Computed values

## PtMn3 [Pm-3m, No. 221], 120° magnetic order
GGA-PBEsol results
remark: doubtful
energy relative to the ferromagnetically initialized state: -230.6 meV per Mn atom

## SnMnSe4 [P2/m, No. 10], up-down-up-down spin configuration
HSE results
remark: doubtful
energy relative to the ferromagnetically initialized state: 88.94 meV per Mn atom